Q: What does r2SCAN+rVV10 shifted to the HSE06 gap give for CeIO (P4/nmm)?
A: The threshold energy for direct absorption of 1 per micrometer is 3.57 eV, the theoretical energy difference ΔE (absorption onset minus band gap) is 0.30 eV, the threshold energy for direct absorption of 10 per micrometer is 6.21 eV, the direct absorption coefficient at 589 nm is 0.00 per μm and the limiting efficiency of a 0.5-micrometre-thick solar cell based on the direct absorption spectrum is 1.1 %.

Q: What does r2SCAN+U shifted to the HSE06 gap give for KNiO8S2 (P-3)?
A: The direct absorption coefficient at 589 nm is 27 per μm.

Task: estimate the r2SCAN + SOC result for CMnPtTi2 (P4/mmm).
Answer: Mn orbital magnetic moment (spin quantization axis along c) 0.028 μ_B and local orbital moment on Mn for spin quantisation along the a axis 0.000 μ_B

Q: What does DFT-r2SCAN give for Ir-193 Moessbauer spectrometry of CoIrMgSn (F-43m)?
A: The quadrupole splitting (QS) at the Ir site is 0.10 mm/s.

Q: What does HSE06 + SOC give for zirconium diphosphide (Pnma)?
A: The intrinsic Seebeck coefficient at 300 K with DOS scattering is 2 μV K⁻¹, the intrinsic Seebeck coefficient at 600 K with DOS scattering is 3 μV K⁻¹ and the intrinsic Seebeck coefficient at 900 K with DOS scattering is 8 μV K⁻¹.

Q: What does r2SCAN+rVV10 shifted to the HSE06 gap give for K3ScSb2 (Ibam)?
A: The direct absorption coefficient at 589 nm is 6.4 per μm.

Q: What does DFT-HSE06 give for Pa2CmO6 (P-3m1)?
A: The theoretical VBM–CBM gap is 0.17 eV.

Task: estimate the r2SCAN with HSE06 band edges result for strontium-site lithium (Li_Sr) in double perovskite strontium magnesium molybdate (I4/m).
Answer: emission FWHM at 300 K for electron capture in charge state 0 0.65 eV

Q: What does DFT-HSE06 give for P-4m2 AlInAs2(001) [zincblende (100)] on top of I-42d CdSnAs2(100), coincidence cell 4 (remark: not checked against measurements)?
A: The valence band discontinuity ΔE_v (positive if higher in AlInAs2) is -0.26 eV.

Q: What does DFT-r2SCAN give for the 197Au Mössbauer spectrum of AuGe12Si16P3 (P1)?
A: The quadrupole splitting (QS) at the Au site is -1.34 mm/s, the electric field gradient V_zz at Au is -12.4 ×10²¹ V/m² and the asymmetry parameter η of the Au EFG tensor is 0.31.

Q: What does GW (G0W0 from r2SCAN) give for Ag2MgSe4Sn (I-4)?
A: The theoretical lowest direct bandgap is 1.59 eV, the theoretical band gap with SOC is 1.56 eV and the theoretical lowest direct energy gap with spin–orbit effects is 1.56 eV.

Task: estimate the r2SCAN + SOC result for CaMn6Ge6 (P6/mmm).
Answer: Mn orbital magnetic moment (spin quantization axis along c) 0.022 μ_B and local orbital moment on Mn for spin quantisation along the a axis 0.019 μ_B

Task: estimate the r2SCAN+rVV10 result for Ba7Se5Te (Cmcm).
Answer: volume per atom 38.4 Å3/atom

Task: estimate the DFT-HSE06 result for tantalum-site nickel (Ni_Ta) in amorphous Ta2O5 (site-to-site average) (remark: this method failed its lab check; a learned potential made the glass).
Answer: (3-/2-) level relative to the valence band maximum 2.04 eV and (3-/2-) level's depth below the conduction band minimum 2.85 eV

Task: estimate the r2SCAN with HSE06 band edges result for antisite palladium on the platinum sublattice (Pd_Pt) in MgO6Pd2Pt (Cmmm) (in equilibrium with the competing phases the host would decompose into) (remark: further charges may be stable; Its formation energy is below zero at every Fermi level, so either the crystal takes up this defect in bulk, or a competing phase that would limit it isn't listed).
Answer: formation energy at the VBM for charge state 0 -0.37 eV

Q: What does r2SCAN+rVV10 give for InRb6S4 (P6_3mc)?
A: The net magnetization is 0.00 μB per atom.